DFT results

When the reaction cyclo[CH2CH2CHCHCH]* → CpH* + H* on Mo/N-terminated β-Mo2N(001) is calculated with harmonic transition-state theory on optB88-vdW//rev-vdW-DF2 (remark: the same calculation in rev-vdW-DF2 missed its lab check on barriers), the log10 of the forward rate constant in s⁻¹ (200 °C) is 10.1, the log10 of the forward rate constant in s⁻¹ (300 °C) is 10.7, the log10 of the forward rate constant in s⁻¹ (400 °C) is 11.1 and the log10 of the backward rate constant in s⁻¹ (300 °C, per site at unit coverages) is 6.3.
We ran harmonic transition-state theory on optB88-vdW//rev-vdW-DF2 on the reaction Mo(Cp)* → Mo(cyclo[CCHCHCHCH])* + H* on Si-terminated hexagonal MoSi2(10-11) (remark: the same calculation in rev-vdW-DF2 missed its lab check on barriers) and found that its log10 of the forward rate constant in s⁻¹ (200 °C) is -5.4, its log10 of the forward rate constant in s⁻¹ (300 °C) is -2.3, its log10 of the forward rate constant in s⁻¹ (400 °C) is -0.1 and its log10 of the backward rate constant in s⁻¹ (300 °C, per site at unit coverages) is -1.4.
We ran r2SCAN+rVV10//PBE0-D3(BJ) on the gas-phase reaction Al(CH3CH(CH2)CH3)F2 → Al(CH3CHCH2)F2 + CH3 (remark: not checked against measurements) and found that its reaction enthalpy at 298 K is 298.5 kJ/mol.
When N on O's site in amorphous In-Ga oxide (In:Ga = 3:1) (at an O site originally bonded to Ga at 1.81 Å, Ga at 1.99 Å, In at 2.10 Å, Fermi level at the conduction band minimum, against ½N2 and ½O2) is calculated with HSE06 (relaxed in HSE06) (remark: a learned potential made the glass; not checked against measurements, and a related check on crystals missed; one site in one model; includes a lasting rearrangement of the glass), the formation energy (charge -1) is 3.88 eV.
When Ir [Fm-3m] (in tension along [221], other stresses relaxed) is calculated with RPBE (remark: past the first instability in r2SCAN), the true tensile stress (at 7.5% tensile strain) is 28.7 GPa, the true tensile stress (at 8.8% tensile strain) is 30.4 GPa, the true tensile stress (at 10% tensile strain) is 31.2 GPa, the true tensile stress (at 11.2% tensile strain) is 31.1 GPa and the true tensile stress (at 12.5% tensile strain) is 28.3 GPa.
When N_C at the (111) CTB in cubic SiC [#216] (rotation twin, q = +1) is calculated with r2SCAN (remark: not checked against measurements), the segregation energy (on the site nearest the fault plane, negative if bound, from the side of the polar fault on which the guest's energy is lower) is 0.037 eV and the segregation energy (on the lowest site near the fault, negative if bound, from the side of the polar fault on which the guest's energy is lower) is 0.012 eV.
When the reaction CF3COOH → O2CCF3* + H* (opening one of the surface's Si-O bonds) on amorphous SiO2 film surface with an areal OH density of 4.1/nm² (supercell area of 1.45 nm²) is calculated with HSE06-D3(BJ)//r2SCAN+rVV10 (remark: r2SCAN+rVV10 missed its lab check on barriers; a lower path may exist; one patch of a glass that a learned potential made; the slab has a lower form), the activation barrier (from the adsorbed state) is 1.54 eV and the transition-state energy (relative to the separated reactants) is 0.57 eV.
We ran PBE0-D3(BJ)//ωB97X-D3(BJ) on the product complex of the gas-phase ligand exchange Sc(N(CH3)2)3 + AlH3 → ScH(N(CH3)2)2 + AlH2(N(CH3)2) (singlet) (remark: not checked against measurements) and found that its enthalpy at 298 K relative to the separated reactants is -237.2 kJ/mol.